HOF (P2₁2₁2₁, orthorhombic), at 3 GPa | DD-RSH-CAM | computed smallest valence-to-conduction band gap at the same k-point 11.61 eV
Hf3PbO8 (P-43m) | r2SCAN meta-GGA | computed smallest valence-to-conduction band gap at the same k-point 2.887 eV